Simulation summary

formula & symmetry & system & theory & remark & result \\
\hline
tungstic oxide & P2₁/c, No. 14 & Cl at the O position, 4e site (0.25, 0.18, 0.49) & r²SCAN with HSE06 band edges & further charges may be stable & transition level above valence band (+1/0) 3.07 eV \\
2H-MoS2 & P63/mmc & Ti on Mo's site next to interstitial H & HSE & - & transition level above valence band (0/-1) 0.14 eV; transition level below conduction band (0/-1) 1.19 eV \\
Na2LuMoO4(PO4) & Ibca & Mo on Lu's site & HSE & - & transition level above valence band (0/-1) 5.06 eV; transition level below conduction band (0/-1) 0.65 eV \\
Cd(CH₄N₂S)₂(SCN)₂·2H₂O & P-1, No. 2 & Gd at the Cd position & r²SCAN+rVV10 with HSE06 band edges & 4f levels left out & transition level above valence band (+1/-1) 2.61 eV; transition level below conduction band (+1/-1) 2.12 eV \\
β-silver bismuth diselenide & - & vanadium at the Bi position & HSE & - & transition level above valence band (0/-1) 0.26 eV; transition level below conduction band (0/-1) 0.47 eV \\
tetragonal BiOCl & P4/nmm & Bi vacancy & HSE & further charges may be stable & transition level above valence band (+3/+1) 0.20 eV; transition level below conduction band (+3/+1) 3.38 eV \\
Li₄Ca₂MgSi₂N₆ & C2/m, No. 12 & Cr at the Mg position & DD-RSH-CAM & further charges may be stable & transition level above valence band (+2/+1) 0.01 eV; transition level below conduction band (0/-1) 0.11 eV \\
WMoS₄ & Amm2, No. 38 & interstitial Mo & HSE & - & transition level above valence band (+2/+1) 0.52 eV; transition level below conduction band (+2/+1) 1.01 eV \\
IrSbAs & P2₁/c, No. 14 & Se at the As position & HSE & further charges may be stable & transition level above valence band (+1/-1) 0.82 eV; transition level below conduction band (+1/-1) 0.46 eV \\
CdGaAsS & R3m, No. 160 & Gd at the Cd position & r²SCAN with HSE06 band edges & further charges may be stable; 4f levels left out & transition level above valence band (+1/0) 1.38 eV; transition level below conduction band (+1/0) 0.01 eV \\
Cu₂HgSiSe₄ & Pmn2₁, No. 31 & H interstitial & HSE & - & transition level above valence band (+1/-1) 0.80 eV; transition level below conduction band (+1/-1) 0.25 eV \\
CuAuIn2S4 & Fmm2 & Sn on In's site & HSE & - & transition level above valence band (+1/0) 1.42 eV; transition level below conduction band (+1/0) 0.34 eV; transition level above valence band (0/-1) 1.52 eV; transition level below conduction band (0/-1) 0.23 eV \\
Cu₂B₂SeS₃ & C2, No. 5 & Ho at the Cu position & HSE & further charges may be stable; 4f levels left out & transition level above valence band (+2/0) 1.46 eV; transition level below conduction band (+2/0) 1.11 eV \\
Tl3BSe3 & P21/m & interstitial B & HSE & further charges may be stable & transition level above valence band (0/-1) 0.88 eV; transition level below conduction band (0/-1) 0.35 eV \\
Ba₃Sn₂O₇ & I4/mmm, No. 139 & H interstitial & r²SCAN with HSE06 band edges & - & transition level above valence band (+1/0) 3.52 eV; transition level below conduction band (+1/0) 0.02 eV; transition level above valence band (0/-1) 3.52 eV; transition level below conduction band (0/-1) 0.02 eV \\
Y₃Au₃Bi₄ & I-43d, No. 220 & Y on the Au site & HSE & - & transition level above valence band (+2/+1) 0.33 eV; transition level below conduction band (+2/+1) 0.42 eV; transition level above valence band (+1/0) 0.56 eV; transition level below conduction band (+1/0) 0.18 eV \\
monoclinic zirconium oxide & P2₁/c, No. 14 & Sr at the Zr position paired with N at the O position & PBE0 & - & transition level above valence band (+3/+2) 1.64 eV; transition level above valence band (-1/-3) 3.00 eV \\
magnesium selenate & Pnma, No. 62 & Li at the Mg position & DD-RSH-CAM & further charges may be stable & transition level above valence band (+1/0) 2.26 eV \\
Cd₂SnSiAs₄ & I-4, No. 82 & As vacancy & HSE & - & transition level above valence band (+1/0) 0.57 eV; transition level below conduction band (+1/0) 0.34 eV; transition level above valence band (0/-1) 0.70 eV; transition level below conduction band (0/-1) 0.21 eV \\
AgAlGe₂O₆ & C2/c, No. 15 & Al on the Ge site & r²SCAN with HSE06 band edges & further charges may be stable & transition level above valence band (0/-1) 1.33 eV; transition level below conduction band (0/-1) 1.91 eV \\
Li2GeO3 & Cmc21 & interstitial Ge & r²SCAN with HSE06 band edges & further charges may be stable & transition level above valence band (+4/+2) 1.70 eV; transition level below conduction band (+4/+2) 3.97 eV; transition level below conduction band (+2/0) 1.60 eV \\
Ge2SeS & Pmc21 & N on Se's site & HSE & further charges may be stable & transition level above valence band (0/-1) 0.18 eV; transition level below conduction band (0/-1) 1.38 eV \\
ullmannite-type BiIrS & - & H interstitial & HSE & further charges may be stable & transition level above valence band (+1/-1) 1.24 eV; transition level below conduction band (+1/-1) 0.16 eV \\
rhombohedral perovskite lanthanum aluminum oxide & - & Al vacancy & PBE0 & the host may rearrange around v_Al(+2); the host may rearrange around v_Al(+1); a lower state of v_Al(+2) may be missing & transition level above valence band (+2/+1) 0.97 eV \\
hafnium zirconate & P2₁, No. 4 & N at the O position, 2a position with (x, y, z) = (0.43, 0.14, 0.37) & r²SCAN with HSE06 band edges & further charges may be stable & transition level above valence band (+2/0) 1.67 eV; transition level below conduction band (+2/0) 4.03 eV \\
B-Ta2O5 & C2/c & interstitial Fe & r²SCAN with HSE06 band edges & further charges may be stable & transition level above valence band (+1/0) 4.16 eV; transition level below conduction band (+1/0) 0.53 eV \\
β-magnesium sulphate & - & vanadium at the Mg position & r²SCAN with HSE06 band edges & - & transition level above valence band (+3/+2) 0.15 eV; transition level below conduction band (+3/+2) 7.69 eV; transition level above valence band (+2/+1) 1.40 eV; transition level below conduction band (+2/+1) 6.44 eV; transition level above valence band (+1/0) 3.46 eV; transition level below conduction band (+1/0) 4.38 eV \\
Cu₂Ga₂TeS₃ & C2, No. 5 & Si at the Ga position & DD-RSH-CAM & - & transition level above valence band (+1/-1) 2.03 eV; transition level below conduction band (+1/-1) 0.21 eV \\
gallium(III) arsenide & - & Bi at the Ga position & HSE & further charges may be stable & transition level above valence band (+2/+1) 0.36 eV; transition level below conduction band (+2/+1) 0.99 eV; transition level above valence band (+1/0) 0.80 eV; transition level below conduction band (+1/0) 0.55 eV \\
amorphous aluminum-nitrogen (50 at.% Al and 50 at.% N) & - & Se at the Al position, mean of the individual site values & r²SCAN & the same calculation in HSE06 failed its lab check in oxides; a learned potential made the glass & transition level above valence band (+3/+2) -0.35 eV; transition level above valence band (+2/+1) -0.32 eV; transition level above valence band (+1/0) 0.81 eV; transition level above valence band (+3/+1) -0.33 eV; transition level above valence band (+2/0) 0.24 eV \\
dimagnesium silicate & Cmc2₁, No. 36 & interstitial Mg & r²SCAN with HSE06 band edges & further charges may be stable & transition level above valence band (+2/0) 4.42 eV; transition level below conduction band (+2/0) 2.32 eV \\
SrZn₂As₂ & P-3m1, No. 164 & interstitial As & HSE & further charges may be stable & transition level above valence band (+1/-1) 0.59 eV; transition level below conduction band (+1/-1) 0.56 eV \\